compound	method	remark	result
amorphous 66SiO₂-34GeO₂ (mol%)	r²SCAN with HSE06's shift	a learned potential made the glass	calculated Tauc gap 5.375 eV; refractive index at 633 nm 1.527
amorphous 68HfO₂-19ZrO₂-7TiO₂-6SrO (mol%)	r²SCAN with HSE06's shift	a learned potential made the glass	calculated Tauc gap 4.686 eV; refractive index at 633 nm 2.126
amorphous 72.6ZrO₂-22.1WO₃-5.3Ta₂O₅ (mol%)	r²SCAN with HSE06's shift	a learned potential made the glass	calculated Tauc gap 4.126 eV; refractive index at 633 nm 2.160
amorphous Ge33Ti27Si24Ta16 oxide	r²SCAN with HSE06's shift	a learned potential made the glass	calculated Tauc gap 4.775 eV; refractive index at 633 nm 1.784
amorphous Sn₁₅Ge₁₂Se₇₃	r²SCAN with HSE06's shift	a learned potential made the glass; this method failed a lab check: Tauc gap, between like materials	calculated Tauc gap 1.225 eV
amorphous 73.3HfO₂-11.1Sc₂O₃-15.6ZrO₂ (mol%)	r²SCAN with HSE06's shift	a learned potential made the glass	calculated Tauc gap 5.438 eV; refractive index at 633 nm 2.099
amorphous 26.6Al₂O₃-40.5SiO₂-32.9BaO (mol%)	r²SCAN with HSE06's shift	a learned potential made the glass	calculated Tauc gap 5.902 eV; refractive index at 633 nm 1.614
amorphous 47GeO₂-53TeO₂ (mol%)	r²SCAN with HSE06's shift	a learned potential made the glass	calculated Tauc gap 3.875 eV; refractive index at 633 nm 1.968
amorphous As₃₃Ge₃₂Se₃₅	r²SCAN with HSE06's shift	a learned potential made the glass; this method failed a lab check: Tauc gap, between like materials	calculated Tauc gap 0.935 eV
amorphous Ge23Si11Se40S26	r²SCAN with HSE06's shift	a learned potential made the glass; this method failed a lab check: Tauc gap, between like materials	calculated Tauc gap 1.742 eV
amorphous 75.8SiO₂-24.2B₂O₃ (mol%)	r²SCAN with HSE06's shift	a learned potential made the glass	calculated Tauc gap 8.436 eV; refractive index at 633 nm 1.474
amorphous Si₂₄S₇₆	r²SCAN with HSE06's shift	a learned potential made the glass; this method failed a lab check: Tauc gap, between like materials	calculated Tauc gap 3.046 eV
amorphous Si69Mg21Al10 oxide	r²SCAN with HSE06's shift	a learned potential made the glass	calculated Tauc gap 6.483 eV; refractive index at 633 nm 1.533
amorphous Al₀.₅₉La₀.₂₇Hf₀.₀₇Si₀.₀₇O₀.₉₀₃N₀.₄₄₅	r²SCAN with HSE06's shift	a learned potential made the glass	calculated Tauc gap 4.254 eV; refractive index at 633 nm 2.004
amorphous Si65Al21B14 oxynitride with 53% N	r²SCAN with HSE06's shift	a learned potential made the glass	calculated Tauc gap 5.196 eV; refractive index at 633 nm 1.796
amorphous B34Al25P25Si16 oxide	r²SCAN with HSE06's shift	a learned potential made the glass	calculated Tauc gap 7.524 eV; refractive index at 633 nm 1.482
amorphous 38.9Ta₂O₅-36.1MgO-15.3HfO₂-9.7ZrO₂ (mol%)	r²SCAN with HSE06's shift	a learned potential made the glass	calculated Tauc gap 4.917 eV; refractive index at 633 nm 2.033
amorphous Al₀.₅₅Y₀.₂₄Si₀.₂₁O₀.₇₃₇N₀.₅₇₉	r²SCAN with HSE06's shift	a learned potential made the glass	calculated Tauc gap 4.373 eV; refractive index at 633 nm 1.944
amorphous 41.9HfO₂-19.8Al₂O₃-38.3SiO₂ (mol%)	r²SCAN with HSE06's shift	a learned potential made the glass	calculated Tauc gap 5.976 eV; refractive index at 633 nm 1.775
amorphous 50.4Al₂O₃-42.1SiO₂-7.5CaO (mol%)	r²SCAN with HSE06's shift	a learned potential made the glass	calculated Tauc gap 5.916 eV; refractive index at 633 nm 1.620
amorphous 71SiO₂-24.5B₂O₃-4.5K₂O (mol%)	r²SCAN with HSE06's shift	a learned potential made the glass	calculated Tauc gap 7.879 eV; refractive index at 633 nm 1.455
amorphous 73HfO₂-27TiO₂ (mol%)	r²SCAN with HSE06's shift	a learned potential made the glass	calculated Tauc gap 4.277 eV; refractive index at 633 nm 2.176
amorphous 89.5HfO₂-10.5Al₂O₃ (mol%)	r²SCAN with HSE06's shift	a learned potential made the glass	calculated Tauc gap 5.470 eV; refractive index at 633 nm 2.049
amorphous Sb52Ge18Te20Se10	r²SCAN with HSE06's shift	a learned potential made the glass; this method failed a lab check: Tauc gap, between like materials	calculated Tauc gap 0.401 eV